Crystal; System; Method; Remark; Oxygen-17 quadrupolar coupling C_Q [MHz]; EFG tensor asymmetry
low-density non-crystalline InGaZnO4 (mass density 5.24 g/cm³); "O atom (bonded to 1 In and 2 Ga; to 1 In, 2 Ga and 1 Zn without the defect; 3.98 Å from the defect) at an O vacancy holding two H (charge 0; as two H on metals; the missing O was bonded to 2 In and 2 Zn; nearest metals In at 1.9 Å, In at 2.2 Å, Zn at 2.3 Å, Zn at 2.3 Å and Ga at 3.4 Å)"; DFT (r2SCAN); "such values missed their lab check; a learned potential made the glass"; 4.37; 0.84